Computed values

BeNiO2 (P3m1) by DFT-PBEsol -> density of states N(E) averaged over approximately EF ± 0.2 eV 0.223 states/eV per atom, average band velocity magnitude at EF 1.162 10⁵ m/s, spin polarization P close to the Fermi level -84.04 %, max. atomic spin moment ms 1.506 μ_B